First-principles data

intermetallic Nb14MoZn (P4/mmm) by r2SCAN meta-GGA => width of the hyperbolic frequency range 0.00 eV, average interband ε₂ between 800 and 2500 nm 62
intermetallic Y2Rh3Pt (R-3m) by r2SCAN meta-GGA => V/N 18 Å³ per atom
C3H8N10O (P-1) by r2SCAN+rVV10 shifted to the HSE06 gap => photon energy hν at the 1 per micron onset of direct absorption 5.35 eV, theoretical blueshift of the absorption onset from the bandgap 0.09 eV, photon energy hν at the 10 per micron onset of direct absorption 5.45 eV, direct optical absorption coefficient α at λ = 589 nm 0.00 per μm, ideal solar cell efficiency for a 0.5 μm thick absorber with direct absorption only 0.0 %
C6H4B2O4 (Pbca) by r2SCAN+rVV10 => electron DOS effective mass 16 m0, conduction band effective density of states N_c at room temperature 1.6e+21 cm^-3, CB1–CB2 separation 0.00 eV, m_h 21 m0, density of states effective mass of holes 24 m0, effective density of states in the valence band at room temperature 2.9e+21 cm^-3